Computed values

At the r2SCAN level, an O atom (bonded to 1 In, 2 Ga and 1 Zn; 2.80 Å from the defect) at an O vacancy holding one H (charge +1; as H on metal; the missing O was bonded to 2 Ga and 1 Zn; nearest metals Ga at 1.8 Å, Zn at 2.0 Å, Ga at 2.8 Å, In at 2.9 Å and In at 3.4 Å) in glassy InGaZnO4 (remark: not checked against measurements; a learned potential made the glass; includes a lasting rearrangement of the glass; without the cell's charged background, about 0.2 eV higher per unit of positive charge; with the core hole its sign may differ) shows an initial-state O 1s binding-energy shift (relative to its element's mean in the defect-free film) of 0.27 eV and an initial-state O 1s binding-energy shift (relative to the same atom without the defect) of -0.07 eV.